{"formula": "RhPt3B4", "sg": "C222, No. 21", "xc": "PET-OMat-S (machine-learned potential)", "remark": "doubtful: the cell and its end members may not have kept one structure", "mixing enthalpy with respect to I4/mmm PtB and I4/mmm RhB [meV per atom]": -21.91}
{"formula": "PtRhB2", "sg": "F222, No. 22", "xc": "HSE06 hybrid DFT", "remark": "doubtful: the cell and its end members may not have kept one structure", "mixing enthalpy with respect to I4/mmm PtB and I4/mmm RhB [meV per atom]": 15.79}